According to GFN1-xTB (tight binding), L12 trinickel silicide (+2% biaxial strain in the (110) plane, other dimensions held) has an energy relative to the unstrained cell of 5.737 meV/atom and a mean in-plane stress, positive in tension of 2.457 GPa.